Calculated properties

Crystal; Case; Method; Remark; ¹³C isotropic hyperfine parameter a_iso [MHz]; Anisotropic ¹³C HFC A_aniso (A∥ = A_iso + 2A_aniso) [MHz]; N↑ − N↓ in the atom's Voronoi cell [electrons]
4H-silicon carbide; (Ti_Si + O_i) complex, 4H polytype, charge -1, spin 1/2, on the quasi-cubic site of Si, about Cs symmetry, nucleus: C with 4 Si at 1.86 to 1.92 Å, 4.7 Å from the atom with the most spin; PBEsol on HSE06 geometries; "this charge is never the stable one; sensitive to the k-mesh"; 23.1; 0.77; 0.010